{"formula": "Na2Hf(OH)6", "sg": "R-3", "xc": "r²SCAN+rVV10", "E_vac − E_CBM (monolayer) [eV]": 0.96, "monolayer thickness between outermost atomic centers [Å]": 3.82, "strain ε of the layer when freed from the bulk [%]": -0.7, "repeat distance per layer in the bulk [Å]": 4.67, "d_min (interlayer, atom to atom) [Å]": 2.07}
{"formula": "2H-WS2", "case": "V_S-V_S associate", "xc": "HSE06", "remark": "v_S–v_S(-2) has its parts in two layers; shallow levels aren't counted", "lowest stable q [e]": -2}
{"formula": "sinoite (Si2ON2)", "case": "F_O defect", "xc": "DD-RSH-CAM", "remark": "further charges may be stable", "trap level Et − Ev (+/-) [eV]": 5.23, "trap depth Ec − Et (+/-) [eV]": 2.90}
{"formula": "Y2Ru2O7", "sg": "Fd-3m", "case": "(110) surface, ending in half a plane of O over half a plane of YRu, half a plane of O and YRuO3", "xc": "r2SCAN", "tensile surface stress τ averaged over in-plane directions [N/m]": 1.1}
{"formula": "Ag3NbS4", "sg": "P-43m", "case": "Ag on Nb's site, in the growth that favours it most", "xc": "r²SCAN+rVV10 with HSE06 band edges", "remark": "further charges may be stable", "formation energy E_f of the defect with charge +2 for a Fermi level at the top of the valence band [eV]": 2.87, "formation energy E_f of the defect with charge +1 for a Fermi level at the top of the valence band [eV]": 2.88, "formation energy E_f of the defect with charge 0 for a Fermi level at the top of the valence band [eV]": 3.08, "formation energy E_f of the defect with charge -1 for a Fermi level at the top of the valence band [eV]": 3.87, "formation energy E_f of the defect with charge -2 for a Fermi level at the top of the valence band [eV]": 5.76, "formation energy E_f of the defect with charge -3 for a Fermi level at the top of the valence band [eV]": 8.00}
{"formula": "antiperovskite Ca3SnO", "sg": "Pm-3m, cubic", "case": "Sn_i defect, growth conditions giving the lowest defect formation energy", "xc": "r²SCAN with HSE06 band edges", "remark": "further charges may be stable", "formation energy with the Fermi level at midgap [eV]": 4.21}
{"formula": "SrZr4Se8", "sg": "R-3m", "case": "(10-11) surface, ending in 2 Se over SrZr2", "xc": "r²SCAN+rVV10", "electron work function [eV]": 4.28}
{"formula": "RbHfF5", "sg": "Cmce, orthorhombic", "case": "V_F defect, Wyckoff site 16g, x = 0.14, y = 0.21, z = 0.29, growth conditions minimizing the defect's E_form", "xc": "r²SCAN with HSE06 band edges", "formation energy with the Fermi level at midgap [eV]": -1.80}
{"formula": "cinnabar-type HgSe", "sg": "P3221", "case": "(10-12) surface, ending in Se over Hg", "xc": "r²SCAN+rVV10", "γ_surf [J/m^2]": 0.36}
{"formula": "CdAlAsSe", "sg": "R3m, rhombohedral", "case": "V_As defect, growth conditions giving the lowest defect formation energy", "xc": "r²SCAN+rVV10 with HSE06 band edges", "remark": "further charges may be stable", "formation energy E_f of the defect with charge +3 for a Fermi level at the top of the valence band [eV]": 1.29, "formation energy E_f of the defect with charge +2 for a Fermi level at the top of the valence band [eV]": 1.96, "formation energy E_f of the defect with charge +1 for a Fermi level at the top of the valence band [eV]": 1.99, "formation energy E_f of the defect with charge 0 for a Fermi level at the top of the valence band [eV]": 3.12, "formation energy E_f of the defect with charge -1 for a Fermi level at the top of the valence band [eV]": 4.58, "formation energy E_f of the defect with charge -2 for a Fermi level at the top of the valence band [eV]": 6.33}
{"formula": "2H-CuAlO2", "sg": "P63/mmc", "case": "Cr on Cu's site", "xc": "r²SCAN with HSE06 band edges", "no. of unpaired electrons for defect charge +1": 4, "no. of unpaired electrons for defect charge 0": 5, "no. of unpaired electrons for defect charge -1": 4}
{"formula": "AgP15", "sg": "P-1, triclinic", "case": "V_P defect, Wyck. 2i, x/a = 0.37, y/b = 0.55, z/c = 0.63", "xc": "HSE06", "remark": "further charges may be stable", "trap level Et − Ev (+/-) [eV]": 1.11, "trap depth Ec − Et (+/-) [eV]": 0.54}